Simulation summary

- intermetallic LiPd2 in Fd-3m, no. 227, Ag on the Li site (Ag_Li), 1 in 8: PBEsol energy of substitution 0.86 eV
- FePtPdCu in I-4m2, Co substituting for Pd, 1 in 8: r²SCAN energy of substitution 0.48 eV
- intermetallic Y5InGa2 in Fmmm, no. 69, Tl on the In site (Tl_In), 1 in 4: LDA (remark: doubtful: it includes the strain energy of another functional's geometry) energy of substitution 0.00 eV
- CuHgF5 (copper mercury fluoride) in C2/m, no. 12, Cd on the Hg site (Cd_Hg), 1 in 4: HSE06 (remark: doubtful: the cell isn't fully relaxed) energy of substitution -2.49 eV